First-principles data

Within harmonic transition-state theory on optB88-vdW//rev-vdW-DF2, the reaction Si2Cl6* → 2 SiCl3* on Si-terminated CoSi2(111) precovered with 3.4 (Cp) per nm² (A = 1.49 nm²) (remark: the same calculation in rev-vdW-DF2 missed its lab check on clean surfaces' barriers; the layer rearranges into a higher form than its reference, and a lower one may exist; the search may have missed a lower arrangement of the layer; the barrier may be too low, as DFT didn't follow the whole path; DFT didn't follow the whole path; may be too fast, as any rise to the separated fragments isn't counted) is found to have a decadic logarithm of the forward rate coefficient in s⁻¹ at 200 °C of -19.3, a decadic logarithm of the forward rate coefficient in s⁻¹ at 300 °C of -13.8, a decadic logarithm of the forward rate coefficient in s⁻¹ at 400 °C of -9.9 and a log10(sr) at 300 °C, with sr the reactive sticking coefficient without blocking by the layer of -24.5. Within r²SCAN+rVV10, one CH4 molecule in non-crystalline SiCN hydrogenated to 21 at.% H (cell formula Si46N32C26H28) (at one cell's bottleneck, in a ring of 10 Si, 6 C and 4 N atoms, centred 1.82 Å from the nearest atom of the undisturbed glass, closest contact H to H 1.73 Å, at the transition state) (remark: the glass is a bond-switching model; for the intact gas, which may also react with the glass) is found to have a net Bader charge on the molecule of -0.01 e, a length of the molecule's longest bond of 1.091 Å, a maximum atomic displacement of the glass of 0.40 Å and a distortion energy of the glass matrix of 0.41 eV. the S_Al substitutional defect at the coincidence interface between IrAl(110) and O-terminated SiO2(0001) (α-quartz) (most open Al site, solute density 1/1.27 nm⁻², coincidence cell 10:6, twist 0°, ε(SiO2) = 1.4%, -0.6%) was studied in r2SCAN (remark: not checked against measurements; an idealized interface, with no sites tried inside the SiO2; the partner has distorted; the host has moments that may be an artifact; the solute relaxes over 1 Å off that site), where its E_seg vs. substitutional solute in bulk IrAl (E_seg < 0: segregation favored) equals -2.92 eV. Within r²SCAN on HSE06 geometries, Sr on Hf's site next to a vacancy of O in HfZrO4 (Pc) (polar orthorhombic phase, Hf and Zr in alternate (001) planes, charge -1, spin 1/2, on the O site with 2 Hf and 1 Zr at a mean 2.11 Å, about C1 symmetry, nucleus: O with 2 Hf at 2.03 to 2.23 Å and 1 Zr at 2.15 Å, 4.03 Å from the atom with the most spin) is found to have an eQV_zz/h at the ¹⁷O nucleus of 1.50 MHz and a N↑ − N↓ in the atom's Voronoi cell of 0.034 electrons. the reaction [Bi(C2H7O7P2)(H2O)7]²⁺ ⇌ [Bi(C2H6O7P2)(H2O)6]⁺ + H2O + H⁺ in aqueous solution (ligand, in any protonation state: 1-hydroxyethane-1,1-diphosphonate) was studied in ωB97M-V/SMD//B3LYP-D4 with no outer waters and a literature proton hydration energy (remark: this method missed its lab check; the method's mean absolute error on like measurements is 4.1 log units), where its acid ionization constant (pK_a) at 25 °C equals -6.4 and its standard Gibbs free energy of reaction at 25 °C equals -36.7 kJ/mol. a near-interface Si dangling bond (back bonds to two Si, one O) with F added, Hf0.5Zr0.5O2/SiO2 on Si(001) (depth 0.5 Å in the Si, lower (001) face against SiO2, interface 4) was studied in HISS (remark: one site in one model; the site was built around H, so may be tight; a lower structure may be missing; not checked against measurements), where its ΔE_rxn for passivation (ref. molecular F2, EF at Si midgap, neg. = exothermic) equals -5.70 eV and its HF passivation energy E_pass with 1/2 H2 evolved (EF = Ev + Eg/2 of Si, exothermic if negative) equals -2.66 eV. monoclinic (P21/c) ZrO2 with C on 1.56% of the anion sites and compensating vacancies on 1.56% of the O sites (stress-free, Zr32CO62 cell) was studied in HSE06 (remark: not checked against measurements), where its shortest pseudocubic lattice parameter equals 5.158 Å, its median of the three pseudocubic lattice parameters equals 5.200 Å and its length of the longest pseudocubic cell edge equals 5.330 Å. Within HSE06, S on As's site next to interstitial H in CuAu-I ordered InGaAs2 (P-4m2) (an ordered alloy, in its lowest form at each charge) (remark: not checked against measurements) is found to have an Ω_rel at q = 0 of 4.7 Å3, a slope of the defect formation energy versus biaxial strain in the (001) plane (tensile positive) for charge state 0 of -35 meV/%, a minimum strain derivative of the defect formation energy over orientations, uniaxial tension along [100] of the tetragonal cell, charge state 0 of -39 meV/% and a strain coefficient of the formation energy (tension positive) for uniaxial loading along [100] of the tetragonal cell with free lateral relaxation, most positive over orientations, charge 0 of 5 meV/%. Within rev-vdW-DF2, Al(dmap) adsorbed on Al/Cu-terminated θ-CuAl2(101) (dmap: 1-dimethylamino-2-propoxide) is found to have a nearest surface Cu distance from adsorbate Al of 2.45 Å, a shortest bond from adsorbate Al to surface Al of 2.73 Å, a nearest surface Al distance from adsorbate O of 1.91 Å, a d_C–C of the adsorbed species of 1.52 Å, a length of the Al–O bond in the adsorbed state of 1.89 Å and a length of the C–O bond in the adsorbed state of 1.45 Å. Substitutional K on the Ni site (K_Ni) in Al3Ni2 (P-3m1, trigonal) was studied in PBEsol on r²SCAN geometries (remark: not checked against measurements), where its dissolution energy of K with elemental bulk K and Ni as reference states equals 6.41 eV. An In atom (bonded to 6 O at 2.10 to 2.30 Å) in amorphous multicomponent oxide with In, Ga and Zn cations in a mole ratio of 2:1:3 (sample 5, generated by quenching, no defect introduced) was studied in HSE06 on r²SCAN geometries (remark: such values missed their lab check, which had only other elements; a learned potential made the glass), where its ¹¹⁵In nuclear quadrupole coupling constant (C_Q) equals -189 MHz. Within r2SCAN, an extra P atom in amorphous WSi2 (relaxed from the largest voids, mean over sites) (remark: a learned potential made the glass) is found to have a Bader effective charge of P at its stable site, positive for electron loss of -1.18 e, a V_Bader(P) at the energy minimum of 17.8 Å3, a magnetic moment of P at rest of 0 Bohr magnetons and a first-neighbour distance of the P atom at its local energy minimum of 2.29 Å. Within r²SCAN on r²SCAN+rVV10 geometries, a C atom (in C2H5; bonded to 2 H and C, and to Zr of the surface; C-C 1.52 Å, C-surface Zr 2.27 Å) of the adsorbed product of the step ZnEt* → Zn* + Et* (earlier: ZnEt2 dissociates at its bond to Et) on bare monoclinic ZrO2(-111) (coverage 0.75 per nm²) (remark: the product may have lower forms) is found to have a ground-state Bader charge of C of -0.33 e, a Bader charge of C with the core hole (hole charge included) of -1.17 e and a Bader electron gain ΔN of the adsorbate in response to core ionization (overestimates the transferred charge) of 0.32. Within transition-state theory on r²SCAN+rVV10, a Cr monomer on bare MgO(100) (remark: this method missed its lab check on barriers) is found to have a single-path hopping rate in the most favorable direction at 25 °C of 2.6e+08 s⁻¹, a single-path hopping rate in the most favorable direction at 100 °C of 1.5e+09 s⁻¹, a single-path hopping rate in the most favorable direction at 250 °C of 1.1e+10 s⁻¹ and a single-path hopping rate in the most favorable direction at 400 °C of 3.1e+10 s⁻¹. Within r²SCAN+rVV10, the etch step *NiBr + *Br → NiBr2(g) (the Ni is an adatom, and takes Br from the terrace) on Ni(111) bearing 1.2 terrace Br per nm² (cell area 0.83 nm²) is found to have a zero-point energy correction to the barrier height of -0.01 eV. Within rev-vdW-DF2, a 3-atom Sb nanocluster on the (101) face of α-cristobalite SiO2 carrying 2.4 Me3SiO groups/nm² and 2.4 OH groups/nm² (minimum-energy configuration found, non-reacted with the surface) (remark: the same calculation in r2SCAN+rVV10 missed its lab check; an atom lies within the surface; may include a change of the surface itself; includes the cost of raising sunken adatoms to the surface) is found to have a cluster binding energy per atom vs. separated adatoms on the surface (positive = bound) of 1.79 eV and a detachment energy of one atom to an isolated adatom of 2.25 eV. a Si3≡Si• dangling bond near the Al2O3/Si(001) interface (0.5 Å into the Si from interface 2, the lower (001) face of Si against Al2O3, total charge 0, reaction: Si• + HCl → Si-Cl + H) was studied in HSE06 (remark: one path at one site in one model; an end point may not be fully relaxed; not checked against measurements), where its ΔE of reaction, isolated reactants to isolated products equals 0.51 eV. SiClF2* → SiClF* + F* on Si/Ti-terminated Ti5Si3(0001) was studied in harmonic transition-state theory on optB88-vdW//rev-vdW-DF2 (remark: the same calculation in rev-vdW-DF2 missed its lab check on barriers; the program warned about an electronic state; no saddle was found on the path), where its decadic logarithm of the forward rate coefficient in s⁻¹ at 200 °C equals 8.6, its decadic logarithm of the forward rate coefficient in s⁻¹ at 300 °C equals 9.6, its decadic logarithm of the forward rate coefficient in s⁻¹ at 400 °C equals 10.3 and its log10 of the backward rate constant in site⁻¹ s⁻¹ at 300 °C and unit coverages equals 0.8. An N atom (in C9H23HfN3; bonded to 2 C and Hf, and to Hf of the surface; one of 2 alike) of the adsorbed product of the step O-Hf(NEtMe)3* + O → O-Hf(NEtMe)2(NMeCHMe)* + OH (earlier: Hf(NEtMe)4 binds at O-H and loses NEtMe as HNEtMe) on hydroxylated m-HfO2(-111) slab with 2.3 singly coordinated and 2.3 bridge-bonded OH groups per nm² of surface (coverage = 0.76/nm2) was studied in HSE06 ΔSCF on r²SCAN+rVV10 geometries (remark: not checked against measurements; the product may have lower forms), where its N 1s core-electron binding energy (CEBE) relative to that of N with 2 C and one Hf as bonded neighbors in the free TEMAH molecule equals 0.24 eV. Within r²SCAN + T-matrix and Boltzmann transport, substitutional Li on the In site (Li_In) in c-In2O3 (C2-symmetric In site, q = +1, 1 unpaired electron(s), no free-carrier scattering, 1×10²⁰ cm⁻³) (remark: this method missed its lab check on dopants that give free carriers; the defect's scattering is probably a little low; leaves out scattering by the defect's spin or reorientation; rough, as an atom is too loosely held to be harmonic) is found to have an average rate of phonon scattering by defects at 0.5 THz of 0.23 ns⁻¹, an average rate of phonon scattering by defects at 1 THz of 4.1 ns⁻¹, an average rate of phonon scattering by defects at 1.5 THz of 26 ns⁻¹, an average rate of phonon scattering by defects at 2 THz of 73 ns⁻¹, an average rate of phonon scattering by defects at 3 THz of 100 ns⁻¹ and an average rate of phonon scattering by defects at 4 THz of 130 ns⁻¹. Within RPBE on rescaled PBEsol geometries, a freestanding 1-nm-diameter nanowire oriented along the [100] direction of Co (Fm-3m, cubic) (26 atoms per unit cell) (remark: a lower magnetic state may have been missed) is found to have a max. site magnetic moment of 1.94 Bohr magnetons, a min. on-site moment μ_min (negative if antiparallel to μ_max) of 1.68 Bohr magnetons and a sum of local magnetic moments per 26-atom cell of 46.82 Bohr magnetons. Within rev-vdW-DF2, SiHCl3 adsorbed on Ni-terminated δ-Ni2Si(100) (axes b < a < c) precovered with 13.4 Si per nm² (1.05 nm² cell) (remark: this method missed its lab check on clean surfaces; an adsorbed state may be short-lived; it may split as it lands; it binds differently on the clean surface) is found to have a change in E_ads with respect to the pristine surface (positive = less strongly bound) of 1.09 eV. Within transition-state theory on PBEsol, an isolated Pd adatom at a close-packed step edge of V(110) (remark: the same calculation in r2SCAN+rVV10 missed its lab check on barriers; the prefactor is assumed, and may be tenfold off) is found to have an exchange rate per path for step descent at 25 °C of 8800 s⁻¹, an exchange rate per path for step descent at 100 °C of 400000 s⁻¹, an exchange rate per path for step descent at 250 °C of 3.2e+07 s⁻¹ and an exchange rate per path for step descent at 400 °C of 3.6e+08 s⁻¹. Substitutional Ru on the Ge site (Ru_Ge) in cristobalite-like GeSe2 (I-42d, tetragonal) was studied in DD-RSH-CAM, where its upper limit of the stable charge-state range equals 1 e and its lowest stable net charge equals -3 e.